At the OFR2 level, cubic VCr in No. 227 shows a formation energy of 0.0 eV per atom. At the r2SCAN+rVV10 level, orthorhombic thallium(I) orthovanadate in No. 44 shows a formation energy of -1.7 eV per atom.